{"compound": "Bi(C3H4N2)(OH)(H2O)5²⁺ (aq)", "system": "pentagonal bipyramidal, singlet, ligand bound by 1 ring N, protonated at ring N; ligand, in any protonation state: imidazole", "method": "B3LYP-D4/C-PCM with 12 explicit outer waters", "average Bi–N bond distance to the ligand ring [Å]": 2.397, "Bi–O(H) bond length (avg.) [Å]": 2.182, "mean bond length ⟨Bi–O_w⟩ [Å]": 2.627, "total number of HBs donated to the outer solvating waters": 11, "no. of H-bonds accepted from outer H₂O": 6}